Computed values

formula; space group; functional; remark; formation energy [eV/atom]
NaZnAs; P4/nmm; DFT-PBE; doubtful: it includes the strain energy of another functional's geometry; -0.4
ordered Sc0.5Ga0.5N; R-3m; rev-vdW-DF2; doubtful: it includes the strain energy of another functional's geometry; -1.1
RuPdGe; P4/nmm; DFT-PBE; -; -0.1
LiLaZn4Ge4; P4mm; DFT-PBE; doubtful: it includes the strain energy of another functional's geometry; -0.3
ordered Si1.5Ge0.5C; P63mc; DFT-PBE; -; 0.2
Y2ReO5; P4/n; MACE-MPA-0 (machine-learned potential); -; -3.0
ordered Si0.5Sn0.5; P63mc; DFT-PBE; -; 0.2
Al6N5Sb; Cm; DFT-PBE; -; -1.0